| Formula | Space group | System | Theory | Calculated energy gap [eV] |
|---|---|---|---|---|
| strontium hafnium titanium oxide (Sr<sub>3</sub>HfTi<sub>2</sub>O<sub>9</sub>) | #123 | under biaxial strain of +1% in the (100) plane, other dimensions fixed | r2SCAN | 2.16 |